- natively oxidised molybdenum (modelled by amorphous MoO₃ with 4.1 OH per square nanometre) against amorphous HfO₂ with 6.7 OH per square nanometre, initial uptake of MoO2Cl2 after the inhibitor butylphosphonic acid (100 Pa; a layer with a one-molecule gap in each cell wherever it stays), precursor at 10 Pa: transition-state theory on optB88-vdW//r2SCAN+rVV10 (no better than guessing on published processes) (remark: r2SCAN+rVV10 missed its lab check on sticking probabilities; first steps on ideal surfaces, not a film's selectivity; one patch of a glass that a learned potential made; the limits are for a further step that takes 1 s or no time; this approach missed its lab check on selectivity; uptake on HfO2 is rough; uptake on oxidised Mo is rough) lower limit of log10 of the uptake rate on oxidised Mo over that on HfO₂ at 250 °C -3.2, lower limit of log10 of the uptake rate on oxidised Mo over that on HfO₂ at 400 °C -3.1, lower limit of log10 of the uptake rate on oxidised Mo over that on HfO₂ at 550 °C -2.6, upper limit of lg(R_Mo,ox/R_HfO₂) at T = 250 °C -0.3, upper limit of lg(R_Mo,ox/R_HfO₂) at T = 400 °C -0.2, upper limit of lg(R_Mo,ox/R_HfO₂) at T = 550 °C -0.2